Calculations on a neutral O vacancy defect in ordered Sn₀.₅Si₀.₅O₂ (I4₁/amd, no. 141) (36-atom cell, from the pure elements) with DFT-r2SCAN (remark: doubtful: it includes the strain energy of another functional's geometry) yield a defect formation energy of 5.24 eV.
Calculations on a neutral O vacancy defect (next to 4 Ga) in α-Ga₄GeO₈ (26-atom cell, from the pure elements) with DFT-PBEsol yield a defect formation energy of 4.61 eV.
Calculations on a neutral N vacancy defect (site 6 of 6) in ordered Ga₀.₅Al₀.₅N (P3m1, no. 156) (48-atom cell, from the pure elements) with DFT-r2SCAN yield a defect formation energy of 4.39 eV.
With PET-OMat-S (machine-learned potential), we obtain for a neutral W vacancy defect (site 3 of 4) in ordered WSe₁.₇₅Te₀.₂₅ (P3m1, no. 156) (36-atom cell, from the pure elements) (remark: doubtful: it includes the strain energy of another functional's geometry) a defect formation energy of 2.51 eV.
With PET-MAD-S 1.6 (machine-learned potential), we obtain for a neutral Pt vacancy defect in pyrite-type PtSb₂ (24-atom cell, Sb-rich) a defect formation energy of 1.73 eV.
Calculations on neutral Ta on the Mo site in a sheet of TaMoS₄ (36-atom cell, from the pure elements) with DFT-r2SCAN yield a defect formation energy of -0.74 eV.
Calculations on neutral Zn on the Mg site in MgZn₂O₃ (Cmc2₁, no. 36) (24-atom cell, from the pure elements) with MACE-MPA-0+D3(BJ) (machine-learned potential) yield a defect formation energy of 2.57 eV.
With DFT-r2SCAN, we obtain for neutral Si on the Sn site in ordered Si₀.₅Ge₀.₂₅Sn₀.₂₅ (P3m1, no. 156) (36-atom cell, from the pure elements) a defect formation energy of -0.38 eV.
With WC, we obtain for a neutral F vacancy defect in cubic CaF₂ (24-atom cell, F-rich) (remark: doubtful) a defect formation energy of 7.39 eV.
Calculations on a neutral Pt vacancy defect (next to 4 Bi, 1 La and 3 Lu) in LuLaPt₂Bi₂ (R3m, no. 160) (24-atom cell, from the pure elements) with DFT-PBE yield a defect formation energy of 1.84 eV.
Calculations on a neutral Al vacancy defect (site 2 of 3) in InAl₅Sb₆ (C222, no. 21) (24-atom cell, from the pure elements) with DFT-PBEsol yield a defect formation energy of 2.41 eV.
Calculations on a neutral Te vacancy defect in a sheet of HfSeTe (48-atom cell, from the pure elements) with DFT-PBEsol yield a defect formation energy of 2.21 eV.
With DFT (LDA), we obtain for a neutral S vacancy defect (site 2 of 2) in 4H-ZnS (P6₃mc, no. 186) (32-atom cell, S-rich) (remark: doubtful: it includes the strain energy of another functional's geometry) a defect formation energy of 4.37 eV.
Calculations on a neutral O vacancy (site 3 of 3) in SiO2 (Ima2) (36-atom cell, O-rich) with LAK (remark: doubtful: it includes the strain energy of another functional's geometry) yield a defect formation energy of 5.82 eV.
With AM05, we obtain for a neutral Si vacancy defect (next to 3 Ge, 5 Mo and 2 Si) in Mo₃GeSi₅ (Fmm2, no. 42) (27-atom cell, from the pure elements) (remark: doubtful: it includes the strain energy of another functional's geometry) a defect formation energy of 3.19 eV.
With vdW-DF-cx, we obtain for a neutral In vacancy defect (site 2 of 4) in ordered InSe₀.₇₅S₀.₂₅ (P3m1, no. 156) (32-atom cell, from the pure elements) (remark: doubtful: it includes the strain energy of another functional's geometry) a defect formation energy of 2.29 eV.